First-principles data

1. WAl (Cmmm): revTPSS electronic density of states near the Fermi level (within about 0.2 eV) 0.444 states/eV per atom
2. PtCo₂NiSi₄ (#6): LDA electronic density of states near the Fermi level (within about 0.2 eV) 0.291 states/eV per atom
3. TiNb₂Mo₅ (#8), (001)-plane biaxial strain: -2.4%: r2SCAN electronic density of states near the Fermi level (within about 0.2 eV) 0.618 states/eV per atom, E_strain 22.52 meV per atom, mean biaxial stress (tension positive) -8.898 GPa
4. SrPbP (#187), under 4 GPa pressure: PBE electronic density of states near the Fermi level (within about 0.2 eV) 0.368 states/eV per atom, mean Fermi speed 6.274 10⁵ m/s
5. NbW₂CN₂ (#8), +1.5% (001) biaxial strain, out-of-plane dimension fixed: r2SCAN electronic density of states near the Fermi level (within about 0.2 eV) 0.296 states/eV per atom
6. rocksalt VC, +2% (001) biaxial strain, out-of-plane dimension fixed: LDA electronic density of states near the Fermi level (within about 0.2 eV) 0.566 states/eV per atom, mean Fermi speed 4.660 10⁵ m/s, E_strain 16.24 meV per atom, mean biaxial stress (tension positive) 15.65 GPa
7. Nb₂Ru₃Co₃ (#115): r2SCAN electronic density of states near the Fermi level (within about 0.2 eV) 1.006 states/eV per atom
8. Ba₂CoWO₆ (#225), (001)-plane biaxial strain: -0.75%: r²SCAN+rVV10 (remark: doubtful: the cells may be in different spin or electronic states, so their differences needn't come from the stated change) electronic density of states near the Fermi level (within about 0.2 eV) 0.468 states/eV per atom
9. AuGaSSe, freestanding sheet: r2SCAN electronic density of states near the Fermi level (within about 0.2 eV) 0.606 states/eV per atom
10. NbReS₃Se (#156): rev-vdW-DF2 electronic density of states near the Fermi level (within about 0.2 eV) 0.763 states/eV per atom
11. La₂CrNiO₆ (#225): LDA electronic density of states near the Fermi level (within about 0.2 eV) 0.651 states/eV per atom, spin polarization near the Fermi level 99.45 %, maximum local spin moment 1.790 μ_B
12. rocksalt LaTe (#225): r2SCAN electronic density of states near the Fermi level (within about 0.2 eV) 0.684 states/eV per atom, mean Fermi speed 6.595 10⁵ m/s
13. HfMoSi2C4 (P3m1): r2SCAN (remark: doubtful) electronic density of states near the Fermi level (within about 0.2 eV) 0.235 states/eV per atom
14. PdFe (#221), fixed CoFe cell: PBEsol electronic density of states near the Fermi level (within about 0.2 eV) 1.326 states/eV per atom, mean Fermi speed 3.173 10⁵ m/s, spin polarization near the Fermi level -72.09 %, C11 324.8 GPa, C12 494.4 GPa, C44 192.7 GPa
15. Sn2CGe (P3m1), +2% uniaxial strain along [0001]: PBE electronic density of states near the Fermi level (within about 0.2 eV) 0.274 states/eV per atom, mean Fermi speed 3.999 10⁵ m/s, E_strain 3.823 meV per atom, longitudinal stress in uniaxial tension (+) or compression (−) 2.490 GPa
16. PdNi₃Ge₄ (#6), under 6 GPa pressure: PBE electronic density of states near the Fermi level (within about 0.2 eV) 0.321 states/eV per atom
17. CsCl-type AlRu: RPBE electronic density of states near the Fermi level (within about 0.2 eV) 0.826 states/eV per atom, mean Fermi speed 5.358 10⁵ m/s
18. B1 TaC: optB88-vdW electronic density of states near the Fermi level (within about 0.2 eV) 0.321 states/eV per atom, mean Fermi speed 9.472 10⁵ m/s
19. TaWMoN₃ (#146): r2SCAN electronic density of states near the Fermi level (within about 0.2 eV) 0.468 states/eV per atom
20. CsCl-type RhAl: PBEsol (remark: doubtful) electronic density of states near the Fermi level (within about 0.2 eV) 0.257 states/eV per atom
21. WAsBr (P-6m2): vdW-DF electronic density of states near the Fermi level (within about 0.2 eV) 0.742 states/eV per atom
22. YInP₂ (#123): LDA electronic density of states near the Fermi level (within about 0.2 eV) 0.388 states/eV per atom, mean Fermi speed 5.433 10⁵ m/s
23. Fe₂Pt₃Ni₃ (#65), +3% [010] uniaxial strain: PBE electronic density of states near the Fermi level (within about 0.2 eV) 0.847 states/eV per atom, spin polarization near the Fermi level -56.16 %, maximum local spin moment 3.124 μ_B, E_strain 6.771 meV per atom, longitudinal stress in uniaxial tension (+) or compression (−) 5.636 GPa
24. TiNbCSi (#160), under 10 GPa pressure: r2SCAN electronic density of states near the Fermi level (within about 0.2 eV) 0.548 states/eV per atom, mean Fermi speed 4.515 10⁵ m/s
25. ZrNbMo₂N₄ (#10), (001)-plane biaxial strain: +1.5%: PBEsol electronic density of states near the Fermi level (within about 0.2 eV) 0.341 states/eV per atom, E_strain 9.237 meV per atom, mean biaxial stress (tension positive) 9.038 GPa
26. HfTiNbRuN4 (P2/m): PBEsol electronic density of states near the Fermi level (within about 0.2 eV) 0.742 states/eV per atom
27. Ti₃V₂N₅ (#71), -1% [100] uniaxial strain: PBEsol electronic density of states near the Fermi level (within about 0.2 eV) 0.607 states/eV per atom, E_strain 1.233 meV per atom, longitudinal stress in uniaxial tension (+) or compression (−) -4.294 GPa
28. WNbP₂Br₂ (#187), (0001)-plane biaxial strain: -0.8%: r²SCAN+rVV10 electronic density of states near the Fermi level (within about 0.2 eV) 0.691 states/eV per atom
29. FeCo₃ (#221): optB88-vdW electronic density of states near the Fermi level (within about 0.2 eV) 1.105 states/eV per atom, spin polarization near the Fermi level -60.21 %, G_Hill 86.85 GPa, Young's modulus (Voigt–Reuss–Hill average) 228.6 GPa, C11 272.8 GPa, C12 174.5 GPa
30. NbReGe₂Si₂ (#8), +1% (001) biaxial strain, out-of-plane dimension fixed: PBE electronic density of states near the Fermi level (within about 0.2 eV) 0.249 states/eV per atom
31. AuBiH₄ (#65): optB88-vdW electronic density of states near the Fermi level (within about 0.2 eV) 0.223 states/eV per atom
32. In₂NAs (#160): LDA electronic density of states near the Fermi level (within about 0.2 eV) 0.178 states/eV per atom, mean Fermi speed 3.885 10⁵ m/s